Computed values

We ran r2SCAN+rVV10//rev-vdW-DF2 on the reaction CH2C* → CH2* + C* on Ni(111) (remark: the same calculation in rev-vdW-DF2 missed its lab check) and found that its activation barrier from the adsorbed reactant is 1.66 eV.
We ran DFT-LDA on antipolar orthorhombic (Pbca) ZrO2 doped with 3.12 cat.% Ca, charge-compensated by oxygen vacancies on 1.56% of the O sites (clamped to the polar phase's (111) plane at -2% biaxial strain, in its own lowest orientation, one quasi-random Zr31CaO63 cell) (remark: not checked against measurements) and found that its shortest edge of the pseudocubic cell is 4.965 Å, its middle edge of the pseudocubic cell is 5.021 Å and its longest edge of the pseudocubic cell is 5.176 Å.
When an ordered monolayer of the phosphonic acid C8H19O3P (R-PO(OH)2 → RPO3* + H2, R = octyl) on bare Co(0001) (4.76 molecules per nm², 1 per cell) is calculated with rev-vdW-DF2 (remark: not checked against measurements; uncertain by about 0.2 μB), the change in the ferromagnetic slab's spin moment on coating is 0.6 μB per molecule.
We ran rev-vdW-DF2 on CHNC(CH3)NC on the (10-15) surface of ruthenium and found that its net Bader charge on the adsorbate is -1.21 e, its work function change on adsorption (one adsorbate per 1.35 nm²) is -0.38 eV and its highest harmonic wavenumber of the adsorbate is 3048 cm-1.
When the gas-phase reaction NiMe2(cod) → NiMe(cod) + Me (cod: 1,5-cyclooctadiene) is calculated with a collision-limit estimate on ωB97M(2)//PBE0-D3(BJ) (remark: not checked against measurements; far from the other functionals), the log10 of an upper bound on the high-pressure rate constant in s⁻¹ (200 °C) is -9.5, the log10 of an upper bound on the high-pressure rate constant in s⁻¹ (300 °C) is -4.5 and the log10 of an upper bound on the high-pressure rate constant in s⁻¹ (400 °C) is -1.0.
When the gas-phase dissociation GaF3(thf) → GaF2(thf) + F (thf: tetrahydrofuran) is calculated with PBE0-D3(BJ)//ωB97X-D3(BJ) (remark: not checked against measurements), the bond dissociation energy at 0 K is 5.43 eV.
When a Zn atom (neighbours O at 1.88, 1.99, 2.05 and 2.10 Å; nearest metal Ga at 2.92 Å; 3.76 Å from the defect) at interstitial H (charge +1; as a hydroxyl; nearest metals Ga at 2.4 Å, Ga at 2.4 Å, Ga at 2.7 Å, Ga at 2.8 Å and Ga at 3.2 Å) in amorphous mixed oxide of indium, gallium and zinc in the atomic proportions 1:2:1 is calculated with LAK ΔSCF on r2SCAN geometries (remark: not checked against measurements; a learned potential made the glass; includes a lasting rearrangement of the glass; without the cell's charged background, about 0.2 eV higher per unit of positive charge), the core-level Zn 2p binding-energy shift (relative to its element's mean in the defect-free film) is 0.17 eV.
When an adlayer of NH3 on Ru/Si-terminated CsCl-type RuSi(110) (0.97 nm² cell) is calculated with rev-vdW-DF2 (remark: not checked against measurements), the mean adsorption energy per adsorbate (negative if bound) (8.2 per nm²) is -0.44 eV.
We ran RPBE on Cl2 adsorbed on Mo(110)-(2×1)-O with 0.5 ML O in threefold hollows (coverage 0.89 per nm², reacted: split into 2 × Cl (on Mo), 1 Cl-Cl bond opened) and found that its shortest bond from adsorbate Cl to surface Mo is 2.50 Å.
We ran r²SCAN on nickel on the silicon site in Ti5Si3 (pentatitanium trisilicide) in P6_3/mcm, hexagonal (rich limits set by the pure elements or spontaneous vacancies, ignoring other compounds) (remark: not checked against measurements; a lower electronic state may exist) and found that its solution energy (Ti-rich, Ni from bulk Ni) is -0.39 eV and its solution energy (Si-rich, Ni from bulk Ni) is 1.79 eV.
When a Ge-centred dangling bond with Si₂Ge back-bonds near the SiO2/Si0.5Ge0.5(001) interface with Si0.5Ge0.5 at its own relaxed lattice constant (0.5 Å into the Si0.5Ge0.5 from interface 2, total charge 0, reaction: Ge• + H2 → Ge-H + H) is calculated with HISS (remark: one path at one site in one model; the released atom ends up bonded, not free; the same calculation in HSE06 missed its lab check), the forward barrier is 1.40 eV.
We ran scalar-relativistic ωB97M-V on the He + Al system (two neutral atoms in free space) (lowest electronic state found, relative to the separate atoms) (remark: not checked against measurements) and found that its interaction energy (2 Å apart) is 0.433 eV, its interaction energy (2.2 Å apart) is 0.243 eV, its interaction energy (2.4 Å apart) is 0.129 eV, its interaction energy (2.6 Å apart) is 0.064 eV and its interaction energy (2.8 Å apart) is 0.028 eV.